Simulation summary

Ti4CrMoN6 (space group C2/m) | PBEsol | minimum distance from Mo to its nearest neighbors: 2.142 Å | distance from Mo to its farthest first-shell neighbor: 2.173 Å
ordered W0.75Mo0.25O3 (space group P4mm), P = 16 GPa | PBEsol (remark: doubtful) | minimum distance from Mo to its nearest neighbors: 1.696 Å
TaWMo2P4 (space group Cm) | PBE | minimum distance from Mo to its nearest neighbors: 2.458 Å | distance from Mo to its farthest first-shell neighbor: 2.509 Å
ordered W0.875Mo0.125 (space group C2/m) | PBE | minimum distance from Mo to its nearest neighbors: 2.754 Å | distance from Mo to its farthest first-shell neighbor: 2.756 Å